Formula	System	Theory	Remark	log₁₀(k$_1$/s⁻¹), forward step, per site with θ = 1 for each adsorbed reactant, T = 200 °C	log₁₀(k$_1$/s⁻¹), forward step, per site with θ = 1 for each adsorbed reactant, T = 300 °C	log₁₀(k$_1$/s⁻¹), forward step, per site with θ = 1 for each adsorbed reactant, T = 400 °C	lg(k$_{rev}$/s⁻¹) at 300 °C, site-normalised, unit coverages
the reaction Ru(dmpd)* + O* → Ru(CH3C(CH2)CC(CH2)CH3)* + OH* on Ru(10-11)	dmpd: 2,4-dimethylpentadienyl	harmonic transition-state theory on r2SCAN+rVV10//rev-vdW-DF2	the same calculation in rev-vdW-DF2 missed its lab check on barriers	-3.7	-0.6	1.5	1.5